## ZrTi4Mn(110) surface [C2/m], film thickness 7.8 Å
DFT-PBEsol results
remark: doubtful: the cells may differ in a second way, such as a distortion that only some of them made, so their differences needn't come from the stated change
surface energy: 1.78 J/m^2

## SrNiAl2(110) surface [Cmcm], film thickness 7.7 Å
HISS results
work function Φ: 2.89 eV

## Zn3CdGe4N8 [P1]
DFT-PBEsol results
volume: 11.8 Å^3/atom

## La2Fe3 [P-3m1]
PET-OMat-S (machine-learned potential) results
remark: doubtful: it relaxed to a cell whose proportions differ from the given one's by over 8%
G_H: 25.36 GPa
E_Hill: 61.22 GPa
elastic constant C11: 86.19 GPa
elastic constant C12: 28.14 GPa
elastic constant C13: 13.67 GPa
elastic constant C33: 48.02 GPa

## Sc4SeS3Te2 [Cm]
DFT (LDA) results
remark: doubtful: the gap is so narrow that the bands may be inverted
electron effective mass m*: 0.51 m_0

## ZrNb3Al2C2 [P3m1], N-for-C substitution (NC) (next to 3 Nb and 3 Zr), substituted fraction x = 1/8
DFT-HSE06 results
density of electronic states g(E) within roughly 0.4 eV on either side of the Fermi level: 0.299 states/eV per atom

## TaNb3Ru12 [Im-3m]
DFT-r2SCAN results
density of electronic states g(E) within roughly 0.4 eV on either side of the Fermi level: 1.055 states/eV per atom
ΔH_mix relative to NbRu3 (Pm-3m) and TaRu3 (Pm-3m): -0.532 meV/atom

## Sc2VAlO6 [R3]
DFT-PBEsol results
formation energy per atom: -3.10 eV/atom